Computed values

formula	case	functional	remark	result
amorphous Ga-Zn oxide (Ga:Zn = 5:1)	O atom (bonded to 3 Ga; 2.83 Å from the defect) at interstitial H (charge +1; as a hydroxyl; nearest metals Ga at 2.4 Å, Zn at 2.6 Å, Ga at 2.6 Å, Zn at 3.1 Å and Ga at 3.1 Å)	DFT-r2SCAN	such values missed their lab check; a learned potential made the glass; includes a lasting rearrangement of the glass	NQCC C_Q for ¹⁷O 5.78 MHz; electric field gradient asymmetry parameter 0.30
HfO<sub>2</sub> glass	reaction Hf-O + H2S → Hf-SH + H-O of one molecule with one Hf-O bond, at one 2.08 Å bond picked for a low transition state and for a low product, with the attacked Hf bonded to 6 O, and the leaving O to 3 Hf at angles of 106° and 147° to the bond	r²SCAN+rVV10	a learned potential made the glass; other bonds change too; the attacked bond doesn't fully break	ZPE(products) − ZPE(free reactant molecule) − ZPE(empty glass) 0.19 eV